With MACE-MPA-0 (machine-learned potential), we obtain for PtNi4Cu5 (P4/mmm) a Hill-averaged shear modulus GH of 44.43 GPa, an aggregate Young's modulus Y (VRH) of 122.2 GPa, an elastic tensor component C11 of 169.9 GPa, an elastic tensor component C12 of 161.7 GPa, an elastic tensor component C13 of 157.2 GPa and an elastic tensor component C33 of 174.4 GPa.
With PBE+D3(BJ), we obtain for tetragonal KAgH2S2 (P-4m2) (at 8 GPa) a cell volume per atom of 14.8 Å³/atom.
Calculations on tetragonal HfTaC2 (P-4m2) (+2% biaxial strain in the (100) plane) with r2SCAN+rVV10 yield a cell volume per atom of 15.1 Å³/atom.
With DFT (PBEsol), we obtain for cubic IrMn (Pm-3m) a N(E) within ~0.2 eV of EF of 0.833 states/eV per atom, an average electron speed at the Fermi level of 3.423 10⁵ m/s, a degree of spin polarisation around EF of 78.25 %, a maximum spin magnetic moment on a single atom of 3.230 μ_B, a ħω_p (directional average) of 5.455 eV and an orientationally averaged ρλ figure of merit of 8.056 10⁻¹⁶ Ω m².